Computed values

Compound & Symmetry & Case & Functional & Result \\
\hline
hexagonal MoP & - & +3% biaxial (11$\bar{2}$0) strain at constant perpendicular cell length & HSE03 & density of states within about 0.2 eV of the Fermi level 0.335 states/eV per atom; mean Fermi velocity 7.008 10⁵ m/s; energy relative to the unstrained cell 47.05 meV/atom; mean in-plane stress, positive in tension 16.61 GPa \\
TaHfCSb & P$\bar{6}$m2 & - & r2SCAN meta-GGA & density of states within about 0.2 eV of the Fermi level 0.329 states/eV per atom \\
NbV2Mo3 & C2/m & - & HISS & density of states within about 0.2 eV of the Fermi level 0.626 states/eV per atom \\
Ba2Sr3Pd & Immm & -2.4% biaxial strain in the (001) plane & HSE06 hybrid DFT & density of states within about 0.2 eV of the Fermi level 0.764 states/eV per atom; energy relative to the unstrained cell 5.941 meV/atom; mean in-plane stress, positive in tension -0.781 GPa \\
γ′-Ni$_4$N & - & - & optB86b-vdW+SOC & density of states within about 0.2 eV of the Fermi level 1.615 states/eV per atom; largest spin moment on one atom 0.619 μB; largest orbital moment on one atom, in size 0.094 μB \\
AuPdTi & I4mm & under biaxial strain of -0.5% in the (110) plane & r2SCAN meta-GGA & density of states within about 0.2 eV of the Fermi level 0.458 states/eV per atom; mean Fermi velocity 4.090 10⁵ m/s; energy relative to the unstrained cell 0.907 meV/atom; mean in-plane stress, positive in tension -1.897 GPa \\
Al$_2$AgAu$_2$Mg & P$\bar{3}$m1 & - & r2SCAN+SOC & density of states within about 0.2 eV of the Fermi level 0.223 states/eV per atom \\
PtTe$_2$ & P$\bar{3}$m1 & -0.5% [11$\bar{2}$0] uniaxial strain & r2SCAN meta-GGA & density of states within about 0.2 eV of the Fermi level 0.375 states/eV per atom; mean Fermi velocity 5.067 10⁵ m/s; energy relative to the unstrained cell 0.195 meV/atom; uniaxial stress, positive in tension -0.519 GPa \\
MgPt2Al & I4/mmm & - & LDA (VWN) & density of states within about 0.2 eV of the Fermi level 0.270 states/eV per atom; mean Fermi velocity 9.004 10⁵ m/s \\
MoTaSiC$_3$ & P3m1 & - & HSE06 hybrid DFT & density of states within about 0.2 eV of the Fermi level 0.311 states/eV per atom \\
Sn$_3$CGe$_2$ & I$\bar{4}$m2 & - & DFT (PBEsol) & density of states within about 0.2 eV of the Fermi level 0.167 states/eV per atom; shear modulus (Hill average) 33.51 GPa; Young's modulus (Hill average) 86.26 GPa; elastic constant C11 111.6 GPa; elastic constant C12 42.68 GPa; elastic constant C13 49.40 GPa \\
Zn$_4$Cu$_3$Au & P4/mmm & - & WC & density of states within about 0.2 eV of the Fermi level 0.246 states/eV per atom \\